{"formula": "TiAlN2", "sg": "I4_1/amd, No. 141", "case": "vanadium replacing Al, atomically ordered alloy", "xc": "optB86b-vdW on r²SCAN geometries", "atomic magnetic moment of vanadium [μ_B]": 0}
{"formula": "NbB2", "sg": "P6/mmm, No. 191", "case": "vanadium replacing Nb", "xc": "RPBE on r²SCAN geometries", "atomic magnetic moment of vanadium [μ_B]": 0.31}
{"formula": "Ti3SiC2", "sg": "P6_3/mmc, No. 194", "case": "vanadium replacing Si", "xc": "RPBE on r²SCAN geometries", "atomic magnetic moment of vanadium [μ_B]": 0}